Relaxed structures from a DFT study of a Ge dangling bond (backed by two Ge and one O) near the interface of HfO2 on Ge(001)

They can include metastable forms and reference structures, such as a clean host or a free molecule. Learned potentials proposed many of the starting structures, and made any amorphous part.

A reaction's end (Ge88H5Hf37O86, charge -1), relaxed in r2SCAN:
216
Lattice="11.3521 0 0 0 11.3521 0 -0.0988 -0.4446 27.7928" pbc="T T T"
Ge 2.392 11.215 0.173
Ge 0.329 2.534 0.404
Ge 8.133 5.475 0.543
Ge 5.865 7.942 0.495
Ge 11.073 8.753 0.54
Ge 5.047 3.143 0.677
Ge 3.296 4.973 0.662
Ge 8.77 11.273 0.696
Ge 3.962 1.222 1.74
Ge 9.771 7.001 1.706
Ge 7.039 9.789 1.723
Ge 1.406 4.128 1.942
Ge 4.19 6.884 1.932
Ge 10.118 1.386 2.038
Ge 6.892 4.031 2.024
Ge 1.334 9.902 2.001
Ge 5.552 11.244 3.116
Ge 11.248 5.613 3.183
Ge 8.487 2.714 3.336
Ge 2.769 8.39 3.287
Ge 8.435 8.405 3.254
Ge 2.733 2.623 3.365
Ge 5.622 5.569 3.442
Ge 0.002 11.246 3.517
Ge 7.02 1.225 4.644
Ge 4.159 4.094 4.746
Ge 9.883 4.206 4.715
Ge 1.336 6.961 4.678
Ge 4.231 9.833 4.677
Ge 7.051 7.029 4.771
Ge 9.839 9.79 4.752
Ge 1.393 1.323 4.901
Ge 5.642 2.687 6.098
Ge 2.751 5.548 6.118
Ge 11.297 8.377 6.127
Ge 8.422 11.226 6.135
Ge 11.284 2.781 6.195
Ge 8.478 5.613 6.167
Ge 5.62 8.44 6.162
Ge 2.846 11.22 6.198
Ge 7.04 4.141 7.525
Ge 4.167 6.986 7.53
Ge 1.368 9.793 7.548
Ge 4.27 1.31 7.6
Ge 9.84 1.319 7.552
Ge 1.377 4.186 7.609
Ge 9.904 7.004 7.61
Ge 7.052 9.838 7.602
Ge 11.294 -0.119 8.936
Ge 5.602 5.566 8.932
Ge 5.672 -0.099 9.036
Ge 2.83 2.754 8.987
Ge 8.466 2.77 8.977
Ge -0.032 5.597 9.031
Ge 2.76 8.38 8.982
Ge 8.504 8.456 9.023
Ge 1.37 1.304 10.319
Ge 7.035 6.993 10.327
Ge 7.1 1.351 10.429
Ge 4.218 4.196 10.444
Ge 9.92 4.152 10.417
Ge 4.196 9.804 10.359
Ge 1.342 7.031 10.482
Ge 9.936 9.874 10.488
Ge 2.772 -0.108 11.723
Ge 8.495 5.648 11.748
Ge 0.003 2.679 11.796
Ge 5.665 2.752 11.828
Ge 5.604 8.374 11.752
Ge 8.584 0.03 11.894
Ge 2.721 5.568 11.874
Ge -0.011 8.474 11.987
Ge 4.126 1.341 13.126
Ge 7.037 9.912 13.054
Ge 7.253 4.086 13.163
Ge 4.166 6.98 13.238
Ge 1.3 4.129 13.28
Ge 9.873 6.994 13.333
Ge 10.062 1.359 13.447
Ge 1.473 9.954 13.363
Ge 5.864 5.652 14.309
Ge 5.499 -0.16 14.414
Ge 10.81 5.103 14.528
Ge 8.181 8.369 14.524
Ge 2.666 2.587 14.635
Ge 9.117 3.304 14.621
Ge 3.185 8.754 14.63
O 6.752 7.235 14.705
Ge 0.339 0.164 14.964
O 4.407 10.004 15.241
H 6.301 0.531 15.534
O 1.585 1.403 15.599
O 3.821 3.171 15.761
H 11.266 5.374 15.949
O 5.826 5.254 16.037
O 2.59 8.508 16.238
O 8.021 8.832 16.238
O 8.747 3.034 16.338
O 2.996 5.741 16.28
O 10.934 10.878 16.394
O 8.46 5.952 16.669
Hf 6.596 7.141 16.86
O 0.006 7.953 17.042
O 4.942 8.043 17.233
O 4.293 0.603 17.338
Hf 4.047 4.473 17.376
Hf 1.845 6.94 17.427
O 8.089 0.553 17.516
O 5.82 3.045 17.489
Hf 7.524 4.198 17.499
Hf 4.053 9.815 17.549
O 2.089 10.621 17.579
Hf 2.389 1.242 17.901
O 2.318 3.301 17.917
O 0.29 5.662 17.906
Hf 6.186 1.12 17.957
Hf 0.247 9.749 18.081
Hf 8.17 9.874 18.138
O 6.113 10.306 18.071
Hf 9.851 6.773 18.179
O 5.879 5.63 18.37
O 7.621 7.75 18.517
Hf 9.732 1.606 18.56
O 0.488 1.259 18.66
O 2.862 5.647 18.814
O 1.862 8.331 18.924
O 9.855 8.686 18.864
O 9.852 10.955 18.904
O 8.073 2.771 19.016
O 10.51 3.535 18.955
O 8.36 5.296 18.973
Hf 1.024 4.235 19.177
O 3.99 9.892 19.576
O 5.75 0.952 19.864
O 2.871 1.097 19.867
O 4.255 3.725 19.907
Hf 6.815 6.475 19.934
O 10.254 6.253 20.119
O 7.722 10.202 20.112
O 0.63 10.276 20.076
Hf 9.165 4.124 20.469
O 5.976 8.184 20.521
Hf 5.738 10.255 20.641
O 10.102 1.499 20.681
Hf 0.937 0.89 20.838
O 1.245 2.916 20.779
Hf 3.44 5.432 20.802
Hf 2.427 9.114 20.756
O 1.327 5.444 20.899
Hf 4.46 2.083 20.951
Hf 9.562 10.311 20.963
O 7.905 5.507 21.337
O 3.381 7.367 21.291
O 5.406 5.78 21.459
O 10.531 4.357 21.929
Hf 10.987 6.672 21.932
O 9.5 8.532 21.901
O 8.156 3.08 22.024
O 0.9 8.311 22.092
O 4.176 9.565 22.058
O 2.011 10.844 22.063
O 10.881 -0.214 22.343
O 5.435 0.344 22.268
O 8.354 0.124 22.365
Hf 5.164 7.762 22.402
O 3.202 1.766 22.488
O 3.084 4.421 22.526
O 5.379 3.138 22.571
Hf 1.048 3.941 22.569
Hf 6.82 4.517 22.731
O 6.744 9.234 22.732
Hf 9.597 1.76 22.767
O 0.332 2.049 23.223
Hf 3.645 -0.107 23.347
O 9.587 6.441 23.421
O 6.775 6.727 23.365
O 0.821 5.813 23.482
Hf 0.642 9.825 23.45
Hf 8.384 8.168 23.664
Hf 6.808 -0.217 23.799
Hf 3.836 3.237 23.995
O 4.596 7.477 24.321
O 2.472 9.83 24.335
O 9.523 3.354 24.412
O 10.389 8.999 24.45
O 9.419 0.875 24.631
O 1.807 3.672 24.623
O 7.345 4.613 24.666
O 5.028 10.451 24.651
O 6.903 1.568 24.824
O 3.055 1.385 24.904
O 4.806 4.731 24.884
O 8.029 9.857 24.897
O 0.343 -0.148 25.073
Hf 9.326 5.352 25.089
Hf 1.075 1.737 25.215
Hf 6.075 6.282 25.289
Hf 1.473 5.743 25.43
O 8.127 6.998 25.486
Hf 3.715 8.844 25.601
Hf 9.795 10.529 25.624
Hf 8.469 2.297 25.76
O 2.221 7.52 25.8
O 11.011 5.676 26.105
O 10.891 2.346 26.582
O 5.282 7.779 26.631
O 8.6 4.105 26.935
O 2.537 4.848 26.896
O 8.561 0.475 27.011
H 5.45 2.438 27.036
H 0.282 7.888 27.031
H 1.215 10.238 26.982
O 3.689 9.877 27.343
O 1.645 1.227 27.426
O 6.679 6.021 27.617
O 9.867 9.669 27.624

A reaction's end (Ge88H5Hf37O86, charge -1), relaxed in r2SCAN:
216
Lattice="11.3521 0 0 0 11.3521 0 -0.0988 -0.4446 27.7928" pbc="T T T"
Ge 11.037 8.607 0.006
Ge 0.441 2.413 0.504
Ge 5.834 7.948 0.545
Ge 8.696 0.029 0.636
Ge 8.143 5.523 0.594
Ge 5.09 3.189 0.701
Ge 3.298 4.988 0.65
Ge 2.645 11.278 0.705
Ge 9.842 7.06 1.687
Ge 7.068 9.8 1.727
Ge 1.162 9.695 1.857
Ge 4.171 1.329 1.974
Ge 10.084 1.394 2.034
Ge 1.473 4.078 1.979
Ge 4.182 6.869 1.975
Ge 6.916 4.063 2.061
Ge 11.249 5.579 3.161
Ge 8.464 8.391 3.248
Ge 5.651 11.198 3.231
Ge 2.725 8.393 3.253
Ge 8.499 2.725 3.364
Ge 0.012 11.193 3.425
Ge 2.783 2.662 3.481
Ge 5.631 5.574 3.483
Ge 7.079 1.232 4.705
Ge 9.912 4.199 4.732
Ge 1.345 6.933 4.665
Ge 4.208 9.8 4.682
Ge 9.864 9.786 4.74
Ge 4.21 4.114 4.83
Ge 7.072 7.044 4.784
Ge 1.381 1.266 4.876
Ge 5.682 2.68 6.148
Ge 2.761 5.558 6.146
Ge 11.313 8.36 6.114
Ge 11.303 2.75 6.191
Ge 8.5 5.614 6.171
Ge 5.623 8.43 6.172
Ge 2.852 11.206 6.201
Ge 8.473 11.21 6.161
Ge 7.08 4.142 7.55
Ge 1.384 9.771 7.548
Ge 4.28 1.295 7.609
Ge 9.876 1.305 7.574
Ge 1.39 4.167 7.61
Ge 4.186 6.981 7.552
Ge 9.927 6.999 7.615
Ge 7.069 9.828 7.603
Ge -0.029 -0.137 8.945
Ge 5.627 5.56 8.944
Ge 5.695 -0.108 9.04
Ge 2.848 2.747 8.992
Ge 8.502 2.762 8.992
Ge -0.015 5.583 9.036
Ge 2.777 8.372 8.991
Ge 8.526 8.448 9.025
Ge 1.391 1.295 10.321
Ge 7.066 6.986 10.332
Ge 7.125 1.346 10.432
Ge 9.946 4.14 10.436
Ge 4.241 4.187 10.447
Ge 4.22 9.789 10.356
Ge 1.365 7.018 10.486
Ge 9.961 9.862 10.493
Ge 2.796 -0.121 11.708
Ge 5.635 8.367 11.749
Ge 0.033 2.667 11.811
Ge 5.688 2.745 11.829
Ge 8.514 5.636 11.759
Ge 8.614 0.023 11.893
Ge 2.749 5.563 11.877
Ge 0.013 8.46 11.991
Ge 7.062 9.912 13.047
Ge 4.147 1.321 13.104
Ge 7.261 4.083 13.175
Ge 4.199 6.978 13.234
Ge 1.331 4.127 13.286
Ge 9.899 6.982 13.337
Ge 1.495 9.958 13.355
Ge 10.077 1.353 13.459
Ge 5.884 5.655 14.336
Ge 5.54 -0.145 14.406
Ge 10.832 5.087 14.53
Ge 8.203 8.364 14.506
Ge 2.701 2.572 14.612
Ge 9.127 3.301 14.621
Ge 3.226 8.769 14.601
O 6.783 7.227 14.723
Ge 0.369 0.164 14.966
O 4.459 10.006 15.237
H 6.327 0.593 15.502
O 1.609 1.41 15.588
O 3.908 3.113 15.709
H 11.283 5.34 15.956
O 5.875 5.275 16.07
O 3.085 5.651 16.182
O 2.695 8.453 16.214
O 8.049 8.821 16.218
O 8.758 3.053 16.335
O 11.018 10.818 16.403
O 8.517 5.959 16.697
Hf 6.676 7.154 16.887
O 0.184 7.831 16.923
Hf 4.139 4.398 17.322
O 4.995 7.993 17.319
O 4.358 0.687 17.405
Hf 1.989 6.833 17.36
O 2.221 10.632 17.421
O 8.228 0.564 17.509
O 5.897 3.048 17.451
Hf 7.599 4.229 17.542
Hf 4.178 9.804 17.518
O 2.37 3.264 17.845
O 6.191 10.365 17.753
Hf 2.456 1.221 17.875
O 0.376 5.631 17.928
Hf 0.5 9.601 17.934
Hf 6.274 1.139 17.982
Hf 9.96 6.818 18.118
Hf 8.246 9.92 18.081
O 6.03 5.613 18.417
O 9.95 8.855 18.446
O 7.718 7.764 18.548
O 0.481 1.271 18.634
Hf 9.741 1.596 18.609
O 3.006 5.599 18.729
O 2.027 8.28 18.831
O 10.504 3.553 18.918
O 8.029 2.736 19.023
O 8.527 5.285 19.037
Hf 1.05 4.139 19.121
O 9.741 -0.262 19.349
O 4.076 9.889 19.575
O 4.305 3.663 19.849
O 5.775 0.88 19.882
O 2.861 1.077 19.86
O 0.888 10.262 19.867
Hf 6.936 6.499 19.966
O 7.563 10.078 20.006
O 10.372 6.713 20.058
Hf 9.162 3.98 20.513
O 5.97 8.141 20.589
Hf 0.851 0.84 20.712
Hf 3.499 5.399 20.718
Hf 2.441 9.106 20.712
O 10.035 1.879 20.767
O 1.238 2.858 20.771
O 1.409 5.37 20.775
Hf 5.699 10.228 20.773
Hf 4.452 2.041 20.92
Hf 9.202 10.3 21.146
O 3.362 7.322 21.286
O 7.952 5.462 21.38
O 5.438 5.763 21.462
O 10.556 4.565 21.828
Hf 10.883 6.753 21.948
O 9.352 8.475 21.974
O 0.832 8.397 22.072
O 4.086 9.528 22.102
O 1.931 10.896 22.06
O 10.781 -0.148 22.178
O 8.138 3.092 22.158
O 8.165 0.182 22.302
O 5.371 0.319 22.323
Hf 5.101 7.71 22.418
O 3.222 1.766 22.504
O 5.392 3.138 22.499
Hf 1.084 4.022 22.478
O 3.127 4.395 22.453
Hf 9.561 1.795 22.816
Hf 6.769 4.55 22.753
O 6.687 9.263 22.759
O 0.242 2.196 23.226
Hf 3.562 -0.098 23.368
O 0.858 5.883 23.426
O 6.729 6.691 23.435
Hf 0.557 9.911 23.398
O 9.554 6.445 23.519
Hf 8.301 8.138 23.768
Hf 6.725 -0.165 23.899
Hf 3.872 3.202 23.954
O 4.572 7.512 24.367
O 10.266 9.126 24.415
O 2.336 9.885 24.369
O 9.49 3.275 24.517
O 1.857 3.734 24.54
O 8.823 0.87 24.553
O 7.319 4.479 24.737
O 4.936 10.446 24.688
O 6.397 1.684 24.824
O 4.816 4.753 24.808
O 0.06 0.077 24.913
O 2.994 1.406 24.917
O 7.865 9.811 24.984
Hf 1.039 1.862 25.114
Hf 9.314 5.307 25.158
Hf 1.487 5.755 25.39
Hf 6.004 6.288 25.364
O 8.069 6.933 25.555
Hf 3.646 8.89 25.628
Hf 9.615 10.65 25.591
Hf 8.007 2.462 25.656
O 2.182 7.536 25.799
O 11.027 5.649 26.081
H 0.966 9.419 26.505
H 0.952 10.166 26.473
O -0.063 2.497 26.672
O 5.191 7.789 26.687
O 2.59 4.875 26.863
O 8.395 0.668 26.996
O 8.543 4.104 26.974
H 5.489 2.365 27.08
O 3.474 9.935 27.328
O 9.754 9.812 27.512
O 1.515 0.738 27.656
O 6.628 6.021 27.655

A reaction's end (Ge88H5Hf37O86, charge -1), relaxed in r2SCAN:
216
Lattice="11.3521 0 0 0 11.3521 0 -0.0988 -0.4446 27.7928" pbc="T T T"
Ge 0.432 2.189 0.39
Ge 11.032 8.883 0.424
Ge 2.839 0.182 0.45
H 0.211 0.626 0.505
Ge 8.188 5.529 0.537
Ge 5.852 7.942 0.494
Ge 8.724 0.104 0.691
Ge 5.128 3.275 0.706
Ge 3.271 4.989 0.687
Ge 9.828 7.062 1.669
Ge 7.063 9.831 1.685
Ge 1.295 10.107 1.825
Ge 1.392 3.966 1.873
Ge 4.142 6.928 1.938
Ge 4.251 1.409 1.986
Ge 9.929 1.67 2.108
Ge 6.908 4.177 2.089
Ge 11.258 5.557 3.113
Ge 2.693 8.502 3.181
Ge 8.459 8.451 3.225
Ge 5.655 11.212 3.232
Ge 11.258 0.035 3.407
Ge 2.758 2.691 3.451
Ge 8.319 2.794 3.487
Ge 5.586 5.672 3.474
Ge 1.317 6.992 4.595
Ge 9.846 4.258 4.731
Ge 4.171 9.851 4.67
Ge 9.858 9.854 4.71
Ge 6.971 1.268 4.786
Ge 4.176 4.165 4.801
Ge 7.057 7.101 4.771
Ge 1.352 1.333 4.879
Ge 2.729 5.619 6.108
Ge 11.276 8.395 6.082
Ge 8.446 -0.099 6.16
Ge 5.582 2.719 6.189
Ge 11.266 2.817 6.182
Ge 8.46 5.668 6.182
Ge 5.596 8.482 6.156
Ge 2.803 11.246 6.196
Ge 7.035 4.173 7.547
Ge 4.159 7.021 7.538
Ge 1.344 9.794 7.537
Ge 4.198 1.332 7.635
Ge 9.849 1.349 7.571
Ge 1.355 4.228 7.589
Ge 9.885 7.051 7.609
Ge 7.032 9.873 7.597
Ge 11.283 -0.112 8.944
Ge 5.581 5.586 8.942
Ge 5.638 -0.078 9.031
Ge 2.773 2.785 9
Ge 8.457 2.789 8.994
Ge 11.294 5.619 9.019
Ge 2.741 8.402 8.991
Ge 8.474 8.483 9.021
Ge 1.344 1.318 10.337
Ge 7.019 7.01 10.327
Ge 7.067 1.361 10.421
Ge 4.188 4.207 10.444
Ge 9.916 4.169 10.429
Ge 4.177 9.823 10.372
Ge 1.32 7.033 10.476
Ge 9.907 9.885 10.487
Ge 2.755 -0.086 11.741
Ge 8.479 5.663 11.745
Ge -0.02 2.676 11.822
Ge 5.637 2.762 11.824
Ge 5.583 8.376 11.753
Ge 8.538 0.028 11.883
Ge 2.696 5.571 11.877
Ge -0.04 8.466 11.973
Ge 7.237 4.089 13.141
Ge 7.014 9.899 13.06
Ge 4.118 1.356 13.158
Ge 4.154 6.969 13.233
Ge 1.284 4.136 13.307
Ge 9.854 6.992 13.342
Ge 1.445 9.93 13.341
Ge 10.003 1.342 13.431
Ge 5.849 5.632 14.312
Ge 5.477 -0.182 14.424
Ge 10.774 5.093 14.542
Ge 8.154 8.352 14.535
Ge 9.08 3.289 14.607
Ge 3.159 8.734 14.615
Ge 2.596 2.543 14.675
O 6.735 7.205 14.711
Ge 0.238 0.084 14.913
O 4.376 9.979 15.23
H 6.297 0.489 15.544
O 1.458 1.343 15.529
O 5.802 5.187 16.027
H 11.227 5.354 15.966
O 3.546 2.839 16.093
O 2.578 8.445 16.22
O 7.978 8.793 16.247
O 8.682 2.995 16.311
O 2.977 5.615 16.335
O 10.868 10.786 16.349
O 8.442 5.902 16.676
Hf 6.565 7.092 16.866
O 0.009 7.901 17.015
O 4.929 8.02 17.215
O 4.311 0.51 17.311
Hf 1.825 6.89 17.418
O 8.086 0.479 17.491
O 5.775 2.995 17.498
Hf 7.484 4.153 17.496
Hf 3.979 4.39 17.522
O 2.068 10.63 17.518
Hf 4.002 9.777 17.556
Hf 2.412 1.292 17.709
Hf 6.195 1.062 17.925
O 0.252 5.631 17.912
Hf 0.244 9.7 18.045
O 2.194 3.319 18.082
Hf 9.822 6.699 18.194
Hf 8.172 9.802 18.154
O 6.104 10.245 18.163
O 5.848 5.59 18.372
Hf 9.736 1.534 18.527
O 7.604 7.687 18.523
O 0.493 1.191 18.57
O 9.855 8.602 18.827
O 2.809 5.666 18.872
O 1.877 8.319 18.886
O 9.857 10.88 18.865
O 8.041 2.7 18.991
O 10.461 3.463 18.97
O 8.331 5.237 18.982
Hf 0.908 4.259 19.281
O 3.955 9.879 19.569
O 2.886 1.11 19.725
O 5.759 0.938 19.827
O 4.249 3.751 19.829
Hf 6.792 6.416 19.942
O 0.607 10.208 20.057
O 7.75 10.162 20.125
O 10.245 6.135 20.176
Hf 9.079 4.011 20.485
O 5.973 8.143 20.503
O 10.097 1.37 20.617
Hf 5.749 10.221 20.573
Hf 1.013 0.847 20.674
O 1.26 2.869 20.805
Hf 3.418 5.427 20.829
Hf 2.43 9.086 20.753
Hf 4.449 2.078 20.85
O 1.268 5.44 20.994
Hf 9.581 10.387 20.975
O 3.365 7.346 21.324
O 7.862 5.42 21.352
O 5.383 5.766 21.473
O 10.485 3.938 21.92
Hf 11.013 6.726 21.939
O 9.562 8.566 21.906
O 4.205 9.531 22.027
O 2.046 10.827 21.982
O 8.098 3.006 22.073
O 0.921 8.31 22.14
O 5.469 0.311 22.203
O 8.398 0.133 22.348
O 10.935 -0.153 22.367
O 3.229 1.74 22.406
O 5.381 3.116 22.444
Hf 5.194 7.747 22.402
O 3.07 4.376 22.503
Hf 1.049 3.871 22.622
O 6.784 9.203 22.716
Hf 9.712 1.832 22.757
Hf 6.79 4.48 22.787
Hf 3.688 -0.123 23.272
O 0.401 2.032 23.376
O 9.586 6.433 23.374
O 6.809 6.694 23.376
O 0.7 5.709 23.514
Hf 0.631 9.869 23.467
Hf 6.844 -0.192 23.735
Hf 8.417 8.197 23.651
Hf 3.91 3.182 23.923
O 4.623 7.462 24.317
O 2.479 9.879 24.297
O 9.602 3.392 24.436
O 10.362 9.057 24.449
O 9.317 0.954 24.603
O 5.05 10.408 24.593
O 6.765 1.627 24.731
O 1.932 3.665 24.659
O 7.437 4.536 24.736
O 4.967 4.711 24.68
O 3.223 1.373 24.826
O 8.009 9.882 24.888
Hf 9.413 5.368 25.078
O 0.339 -0.159 25.153
Hf 1.238 1.697 25.251
Hf 6.127 6.292 25.292
Hf 1.502 5.729 25.435
O 8.161 6.991 25.474
Hf 3.724 8.862 25.537
Hf 8.307 2.424 25.647
Hf 9.747 10.632 25.613
O 2.205 7.539 25.675
O 11.057 5.706 26.161
O 11.175 2.322 26.603
O 5.26 7.786 26.629
O 2.678 4.964 26.884
H 0.173 8.046 26.872
O 8.507 0.612 26.971
O 8.65 4.11 26.969
H 5.521 2.421 27.096
O 3.531 9.932 27.236
O 2.015 1.144 27.34
O 6.691 6.034 27.607
O 9.764 9.78 27.605

A reaction's end (Ge88H5Hf37O86, charge -1), relaxed in r2SCAN:
216
Lattice="11.3521 0 0 0 11.3521 0 -0.0988 -0.4446 27.7928" pbc="T T T"
H 1.724 7.272 0.247
Ge 0.432 2.479 0.493
Ge 8.236 5.572 0.548
Ge 5.898 7.971 0.507
Ge 2.653 0.001 0.643
Ge 8.703 0.095 0.612
Ge 5.172 3.212 0.69
Ge 3.386 4.994 0.652
H 1.335 6.975 0.817
Ge 9.937 7.13 1.61
Ge 7.101 9.838 1.707
Ge 1.19 9.789 1.85
Ge 4.211 1.358 1.94
Ge 10.101 1.432 2.031
Ge 1.515 4.121 1.958
Ge 6.99 4.125 2.034
Ge 4.245 6.905 1.96
Ge 11.284 5.628 3.138
Ge 8.527 8.429 3.2
Ge 2.771 8.452 3.22
Ge 5.676 11.223 3.215
Ge 8.531 2.77 3.359
Ge 0.033 11.248 3.429
Ge 2.815 2.687 3.455
Ge 5.683 5.608 3.467
Ge 1.382 6.982 4.637
Ge 7.103 1.267 4.688
Ge 9.949 4.24 4.72
Ge 4.237 9.831 4.678
Ge 9.89 9.82 4.73
Ge 4.244 4.147 4.805
Ge 7.125 7.082 4.755
Ge 1.41 1.307 4.869
Ge 5.698 2.703 6.137
Ge 2.788 5.592 6.124
Ge -0.017 8.387 6.102
Ge 11.326 2.782 6.184
Ge 8.523 5.639 6.16
Ge 5.656 8.451 6.152
Ge 2.865 11.228 6.193
Ge 8.489 11.238 6.151
Ge 7.097 4.163 7.541
Ge 4.208 7.008 7.544
Ge 1.396 9.793 7.548
Ge 4.29 1.315 7.598
Ge 9.893 1.329 7.57
Ge 1.415 4.195 7.594
Ge 9.944 7.021 7.603
Ge 7.083 9.85 7.592
Ge 5.633 5.57 8.941
Ge -0.024 -0.123 8.951
Ge 5.69 -0.1 9.027
Ge 2.853 2.759 8.984
Ge 8.506 2.774 8.994
Ge -0.004 5.595 9.018
Ge 2.787 8.39 8.996
Ge 8.528 8.46 9.014
Ge 1.401 1.307 10.329
Ge 7.064 6.998 10.329
Ge 7.109 1.347 10.42
Ge 4.239 4.192 10.445
Ge 9.96 4.156 10.429
Ge 4.22 9.815 10.374
Ge 1.36 7.019 10.477
Ge 9.95 9.868 10.489
Ge 2.795 -0.098 11.748
Ge 8.523 5.65 11.749
Ge 0.027 2.667 11.816
Ge 5.679 2.745 11.831
Ge 5.622 8.366 11.756
Ge 8.573 0.013 11.883
Ge 2.736 5.557 11.875
Ge -0.005 8.448 11.977
Ge 7.277 4.078 13.146
Ge 7.044 9.893 13.068
Ge 4.151 1.346 13.169
Ge 4.185 6.962 13.236
Ge 1.318 4.128 13.306
Ge 1.475 9.918 13.341
Ge 10.037 1.335 13.425
Ge 9.886 6.982 13.354
Ge 5.881 5.622 14.308
Ge 5.5 -0.196 14.438
Ge 10.81 5.081 14.548
Ge 8.176 8.343 14.544
Ge 9.113 3.279 14.623
Ge 3.178 8.723 14.628
Ge 2.615 2.531 14.68
O 6.748 7.205 14.711
Ge 0.255 0.072 14.909
O 4.383 9.979 15.244
O 1.47 1.333 15.532
H 6.308 0.47 15.568
O 5.822 5.183 16.025
H 11.259 5.34 15.973
O 3.533 2.844 16.114
O 2.568 8.45 16.226
O 8.703 2.998 16.332
O 7.972 8.795 16.253
O 10.865 10.782 16.34
O 2.975 5.623 16.353
O 8.438 5.915 16.682
Hf 6.548 7.099 16.864
O -0.006 7.904 17.019
O 4.917 8.03 17.216
O 4.286 0.526 17.333
Hf 1.81 6.896 17.429
O 8.056 0.492 17.492
O 5.759 3.005 17.502
Hf 7.469 4.161 17.486
Hf 3.96 4.39 17.541
O 2.049 10.636 17.534
Hf 3.989 9.786 17.571
Hf 2.389 1.297 17.717
O 0.233 5.641 17.93
Hf 6.17 1.075 17.951
Hf 0.22 9.703 18.043
O 2.168 3.323 18.094
Hf 8.143 9.811 18.148
Hf 9.8 6.705 18.198
O 6.076 10.26 18.155
O 5.812 5.599 18.372
Hf 9.7 1.551 18.516
O 7.569 7.697 18.53
O 0.46 1.204 18.572
O 9.825 8.613 18.816
O 2.782 5.668 18.887
O 1.857 8.325 18.895
O 9.826 10.894 18.862
O 8.006 2.708 18.993
O 10.427 3.48 18.975
O 8.294 5.246 18.983
Hf 0.879 4.259 19.289
O 3.934 9.884 19.588
O 2.846 1.112 19.749
O 4.217 3.747 19.845
O 5.724 0.946 19.853
Hf 6.751 6.43 19.942
O 0.578 10.213 20.057
O 7.711 10.166 20.119
O 10.203 6.147 20.186
Hf 9.038 4.025 20.486
O 5.923 8.149 20.512
O 10.048 1.391 20.609
Hf 5.722 10.227 20.606
Hf 0.958 0.851 20.667
O 1.227 2.87 20.824
Hf 3.385 5.429 20.842
Hf 2.395 9.1 20.762
Hf 4.401 2.074 20.877
O 1.229 5.444 21.005
Hf 9.532 10.406 20.97
O 3.318 7.352 21.339
O 7.816 5.432 21.354
O 5.34 5.778 21.485
O 10.442 3.946 21.926
Hf 10.975 6.741 21.945
O 9.512 8.584 21.896
O 1.995 10.845 22.001
O 8.047 3.022 22.077
O 0.873 8.331 22.144
O 4.145 9.541 22.055
O 5.409 0.319 22.221
O 8.34 0.148 22.331
O 10.885 -0.121 22.357
O 5.335 3.13 22.448
Hf 5.14 7.76 22.416
O 3.204 1.744 22.473
O 3.039 4.372 22.511
Hf 1.014 3.892 22.627
Hf 9.655 1.861 22.749
O 6.722 9.238 22.698
Hf 6.73 4.502 22.789
Hf 3.633 -0.125 23.312
O 0.337 2.063 23.399
O 9.551 6.452 23.374
O 6.77 6.717 23.378
O 0.674 5.732 23.526
Hf 0.582 9.895 23.462
Hf 8.368 8.213 23.637
Hf 6.798 -0.151 23.738
Hf 3.875 3.185 23.953
O 4.6 7.496 24.343
O 2.415 9.871 24.329
O 9.554 3.409 24.444
O 10.297 9.093 24.426
O 9.163 0.998 24.58
O 1.891 3.683 24.642
O 4.999 10.434 24.622
O 6.62 1.682 24.708
O 7.395 4.542 24.743
O 4.941 4.742 24.653
O 3.119 1.388 24.915
O 7.93 9.889 24.879
O 0.243 -0.102 25.115
Hf 9.388 5.38 25.087
Hf 1.145 1.729 25.248
Hf 6.097 6.322 25.303
Hf 1.49 5.713 25.445
O 8.129 7.008 25.464
Hf 8.171 2.494 25.617
Hf 3.684 8.886 25.586
Hf 9.664 10.671 25.57
O 2.217 7.503 25.741
O 11.04 5.718 26.161
O 11.243 2.508 26.657
O 5.246 7.817 26.657
O 2.717 4.872 26.845
O 8.635 4.148 26.947
O 8.416 0.706 26.965
H 5.544 2.396 27.06
O 3.393 9.951 27.256
O 9.768 9.879 27.513
O 1.566 0.857 27.59
O 6.716 6.067 27.615
Ge 11.021 8.324 27.725
